Computed values

The oxygen interstitial in hexagonal gallium mononitride (charge -1, spin 1/2, about Cs symmetry, nucleus: Ga with 5 N at 1.97 to 2.27 Å, 2.27 Å from the atom with the most spin) was studied in HSE06 (remark: this charge is never the stable one; the isotropic part lacks core polarization), where its Fermi contact term for ⁶⁹Ga equals -96.2 MHz and its ⁶⁹Ga anisotropic hyperfine parameter b (A∥ = a + 2b) equals 6.30 MHz.
Within DD-PBE0 on HSE06 geometries, an arsenic-on-gallium antisite defect in zinc blende gallium monoarsenide (charge +1, spin 1/2, about Td symmetry, nucleus: Ga with 4 As at 2.45 to 2.46 Å, 4.63 Å from the atom with the most spin, mean of 12 alike) (remark: the isotropic part lacks core polarization) is found to have a Fermi contact term for ⁶⁹Ga of -0.89 MHz and a ⁶⁹Ga anisotropic hyperfine parameter b (A∥ = a + 2b) of -0.09 MHz.
Within DD-PBE0 on HSE06 geometries, a complex of fluorine replacing oxygen and a gallium vacancy in beta-gallium sesquioxide (charge +1, spin 3/2, on the Ga site with 4 O at a mean 1.84 Å and the O site with 3 Ga at a mean 1.91 Å, about Cs symmetry, nucleus: Ga with 4 O at 1.82 to 1.87 Å, 1.87 Å from the atom with the most spin, mean of 2 alike) (remark: the ground state is unsure; the isotropic part lacks core polarization) is found to have a Fermi contact term for ⁶⁹Ga of -32.9 MHz and a ⁶⁹Ga anisotropic hyperfine parameter b (A∥ = a + 2b) of 0.57 MHz.
A vacancy of In next to a vacancy of O in InGaZnO4 in P2/m (Ga and Zn ordered in rows, charge 0, spin 1/2, on the In site with 6 O at a mean 2.19 Å and the O site with 3 In and 1 Zn at a mean 2.12 Å, about Cs symmetry, nucleus: Ga with 5 O at 1.87 to 2.16 Å, 3.71 Å from the atom with the most spin, mean of 2 alike) was studied in r2SCAN on HSE06 geometries (remark: the isotropic part lacks core polarization; in a test radical the isotropic part was over 25% off the all-electron value), where its Fermi contact term for ⁶⁹Ga equals -6.74 MHz and its ⁶⁹Ga anisotropic hyperfine parameter b (A∥ = a + 2b) equals 0.32 MHz.
Within HSE06, a gallium–phosphorus divacancy in zinc blende gallium monophosphide (charge -3, spin 1/2, about Cs symmetry, nucleus: Ga with 3 P at 2.39 to 2.41 Å, with the most spin) (remark: the isotropic part lacks core polarization) is found to have a Fermi contact term for ⁶⁹Ga of 2384 MHz and a ⁶⁹Ga anisotropic hyperfine parameter b (A∥ = a + 2b) of 73.2 MHz.
Within PBEsol on HSE06 geometries, Al on Si's site next to Ga on Si's site in diamond cubic Si in Fd-3m (charge -1, spin 1/2, about C3v symmetry, nucleus: Ga with 3 Si at 2.37 Å and 1 Al at 2.60 Å, part of the defect and with the most spin) (remark: the isotropic part lacks core polarization) is found to have a Fermi contact term for ⁶⁹Ga of 23.4 MHz and a ⁶⁹Ga anisotropic hyperfine parameter b (A∥ = a + 2b) of 69.1 MHz.
Within PBEsol on HSE06 geometries, Ga on Hf's site in HfZrO4 in Pc (polar orthorhombic phase, Hf and Zr in alternate (001) planes, charge 0, spin 1/2, about C1 symmetry, nucleus: Ga with 6 O at 1.98 to 2.05 Å, part of the defect, 2.03 Å from the atom with the most spin) (remark: a lower, rearranged state exists; the isotropic part lacks core polarization) is found to have a Fermi contact term for ⁶⁹Ga of -73.4 MHz and a ⁶⁹Ga anisotropic hyperfine parameter b (A∥ = a + 2b) of 0.63 MHz.